Calculated properties

r²SCAN run on hexagonal RbPbIO6 [P6322], 300 K finished: median MFP of heat-carrying phonons = 26 nm, median heat-carrier speed = 2.0 km/s, thermal-conductivity-weighted median phonon lifetime = 12 ps